At the ωB97X-D3(BJ) level, the gas-phase insertion TiCpCl3 + SiF2 → Ti(SiClF2)CpCl2 shows a q$_{Hirshfeld}$(Ti) in the product of 0.28 e and a q$_{Hirshfeld}$(Si) in the product of 0.33 e.